First-principles data

Compound & Space group & Method & Result \\
\hline
Ba3LaAu2Ga6 & P6/mmm & r2SCAN & electric field gradient V_zz at Ba 10.7 ×10²¹ V/m²; EFG asymmetry parameter η at the Ba site 0.38; abs(C_Q) for Ba 60.9 MHz; highest Ba NQR frequency 31.2 MHz; electric field gradient V_zz at La -3.57 ×10²¹ V/m²; EFG asymmetry parameter η at the La site 0.00 \\
Mg3Ga4Al4 & Immm, #71 & r2SCAN & electric field gradient V_zz at Al -1.01 ×10²¹ V/m²; EFG asymmetry parameter η at the Al site 0.12; abs(C_Q) for Al 3.57 MHz; highest Al NQR frequency 1.07 MHz \\